Task: estimate the r2SCAN+rVV10 result for the etch step (*O)3Si(OH) + H2O(g) → (*O)2Si(OH)2 + *OH (H2O breaking the Si-O back bond) on α-quartz SiO2(10-10) with 7.6 vicinal silanols per nm² (1.31 nm² cell) (remark: this method missed its lab check on barriers).
Answer: activation barrier (from the adsorbed state) 2.01 eV, transition-state energy (relative to the separated reactants) 1.35 eV and reverse barrier 1.32 eV